DFT results

DD-PBE0 predicts that a F dopant on an O site (F_O) (site 5 of 12) in rubidium hydrogen selenate in P1, #1 (4.17% F substitution) has a theoretical gap between filled and empty levels of 5.087 eV, a net spin moment of the cell of 1 μB and a largest spin moment on one atom of 0.237 μB.
HSE gives a S dopant on an O site (S_O) (next to 2 Fe) in Ba₃ZrFe₂O₉ in P-3m1, #164 (11.1% S substitution) (remark: doubtful: the moment doesn't fit the electron count, so bands are partly filled on this k-mesh) a theoretical gap between filled and empty levels of 0.000 eV, a net spin moment of the cell of 8.5 μB and a largest spin moment on one atom of 3.799 μB.
GGA-PBEsol predicts that a Ru dopant on a Si site (Ru_Si) in chalcopyrite zinc silicon diphosphide (25% Ru substitution) has a theoretical gap between filled and empty levels of 0.164 eV.
HSE predicts that Ca2MnTaO6 in P21/m has a theoretical gap between filled and empty levels of 1.774 eV and a largest spin moment on one atom of 3.772 μB.
TASK gives B20 RuGe in P2₁3, #198 a theoretical gap between filled and empty levels of 0.182 eV.
GGA-PBEsol gives CaV2O5 in Pmmn (remark: not the ground state) a theoretical gap between filled and empty levels of 0.204 eV.
r²SCAN predicts that a neutral In vacancy (V_In) (next to 3 As and 1 Sb) in In₄As₃Sb in Pmm2, #25 (simulation box of 32 atoms) has a theoretical gap between filled and empty levels of 0.000 eV.
r2SCAN+SOC gives a N dopant on an As site (N_As) (next to 4 Ga) in In₂Ga₃As₂Sb₃ in Cm, #8 (1/6 substitution) a theoretical gap between filled and empty levels of 0.048 eV.
MS-PBEl predicts that a Ge dopant on an In site (Ge_In) in CuHg₂InS₄ in Pmn2₁, #31 (1/4 substitution) has a theoretical gap between filled and empty levels of 0.000 eV.
HSE gives Ga₁₅HgP₈As₈ in P1, #1 a theoretical gap between filled and empty levels of 0.000 eV.
HSE predicts that a neutral C-on-S antisite (next to 3 Sc and 3 Y) in YSc3C2S2 in P3m1 (32-atom cell) has a theoretical gap between filled and empty levels of 0.000 eV.
SCAN+rVV10 predicts that a Si dopant on a Sn site (Si_Sn) (site 1 of 2) in Sn₂GeSSe₅ in P3m1, #156 (1/8 substitution) has a theoretical gap between filled and empty levels of 0.148 eV.
HSE06+D3(BJ) gives a neutral Sb vacancy (V_Sb) in HSbS₂ in P-1, #2 (simulation box of 32 atoms) a theoretical gap between filled and empty levels of 0.693 eV, a net spin moment of the cell of 1 μB and a largest spin moment on one atom of 0.187 μB.
HSE gives a Sn dopant on a Ti site (Sn_Ti) in inverse perovskite Ti₃InN (8.33% Sn substitution) a theoretical gap between filled and empty levels of 0.000 eV.
rev-vdW-DF2 predicts that a neutral P-on-As antisite in In4NPAs2 in Pmm2 (32-atom cell) has a theoretical gap between filled and empty levels of 0.000 eV.
GGA-PBEsol gives a neutral Li interstitial in Mg3VO4 in P2/c (32-atom cell) a theoretical gap between filled and empty levels of 0.000 eV.
r2SCAN+D3(BJ) gives an Al dopant on a S site (Al_S) (site 2 of 3) in hafnium trisulphide in P2₁/m, #11 (1/24 substitution) a theoretical gap between filled and empty levels of 0.000 eV.
HSE gives a Se dopant on a P site (Se_P) in Ga₄PAs₂Sb in Amm2, #38 (1/4 substitution) a theoretical gap between filled and empty levels of 0.000 eV and a theoretical widest gap near the Fermi level of 0.244 eV.
r2SCAN50 gives a Cd dopant on a Ga site (Cd_Ga) (site 2 of 3) in Ga₃Al₃AsSb₅ in P3m1, #156 (1/12 substitution) a theoretical gap between filled and empty levels of 0.000 eV.
vdW-DF3-opt1 predicts that In₄PAsSb₂ in I-42m, #121 has a theoretical gap between filled and empty levels of 0.000 eV.
HSE06+D3(BJ) predicts that Al substituting for Sn (site 3 of 3) in TiSn3S4Se4 in Pm (1 in 6) has a theoretical gap between filled and empty levels of 0.000 eV.
r²SCAN predicts that an Ag dopant on a Cu site (Ag_Cu) in ScCuHfSe₄ in Imma, #74 (1/4 substitution) has a theoretical gap between filled and empty levels of 0.175 eV.
HSE gives a neutral P antisite on the Zn site (P_Zn) in Fr₄ZnP₂ in R-3m, #166 (simulation box of 28 atoms) (remark: doubtful) a theoretical gap between filled and empty levels of 0.176 eV.
BEEF-vdW gives neutral O in an interstitial position (Oᵢ) in ZrRu₂Sn in P4/mmm, #123 (simulation box of 32 atoms) a theoretical gap between filled and empty levels of 0.000 eV.